[vdW-DF3-opt1] CdMg3Se4 in P-43m (remark: doubtful: it includes the strain energy of another functional's geometry): ΔE_mix vs. F-43m CdSe and F-43m MgSe = 0.355 meV per atom